DFT results

- wurtzite Al₀.₆₇Sc₀.₃₃N(0001) film sandwiched between Ti-terminated TiN(111) electrodes under short-circuit conditions, 8 cation planes thick, ordered alloy with zigzag chains of the rarer cation, rock-salt TiN strained to fit the film, abrupt single-domain model, with Ru in place of the metal of the electrode's first plane at its top interface: r2SCAN+rVV10 (remark: not checked against measurements; the electrode is strained by up to 5.6%; an electrode reconstructed; such voltages were far off in lab checks, mostly with the wrong sign) built-in bias from the top-minus-bottom electron barrier difference at zero electric displacement 0.55 V
- short-circuited CoSi₂(001)/Hf₀.₅Zr₀.₅O₂(001)/CoSi₂(001) capacitor with a ferroelectric Pca2_1 film and Si-terminated electrodes, 8 cation planes thick, ordered alloy, fluorite-type CoSi2 strained to fit the film, abrupt single-domain model, polarization counted from cubic fluorite, with 1/2 F added for each outermost cation at its top interface: PBEsol on r2SCAN+rVV10 geometries (remark: not checked against measurements; the electrode is strained by up to 5.1%; an electrode reconstructed; such voltages were far off in lab checks, mostly with the wrong sign) built-in bias from the top-minus-bottom electron barrier difference at zero electric displacement -0.02 V
- a shorted capacitor of polar (Pca21) Hf0.5Zr0.5O2 (111) between Rh(111) electrodes, 6 cation planes thick, ordered alloy, fcc Rh strained to fit the film, abrupt single-domain model, polarization counted from cubic fluorite, with 1/2 O added and 1/2 H added for each outermost cation at its top interface: RPBE on r2SCAN+rVV10 geometries (remark: not checked against measurements; such voltages were far off in lab checks, mostly with the wrong sign) built-in bias from the top-minus-bottom electron barrier difference at zero electric displacement 0.20 V
- polar o-phase (Pca21) Hf₀.₅Zr₀.₅O₂ (111) layer between two grounded Pt (111) contacts, 6 cation planes thick, ordered alloy, fcc Pt strained to fit the film, abrupt single-domain model, polarization counted from cubic fluorite, with 1 O removed for each outermost cation at its top interface: LDA on r2SCAN+rVV10 geometries (remark: not checked against measurements; an electrode reconstructed; such voltages were far off in lab checks, mostly with the wrong sign) built-in bias from the top-minus-bottom electron barrier difference at zero electric displacement -0.81 V
- W/o-Hf₀.₅Zr₀.₅O₂/W stack in short circuit ((001)-oriented Pca2_1 film, (110)-oriented metal), 8 cation planes thick, ordered alloy, bcc W strained to fit the film, single domain, polarization counted from cubic fluorite, with Ge in place of all the outermost cations at its top interface: r2SCAN+rVV10 (remark: not checked against measurements; an interface reacted; such voltages were far off in lab checks, mostly with the wrong sign) built-in bias from the top-minus-bottom electron barrier difference at zero electric displacement 0.30 V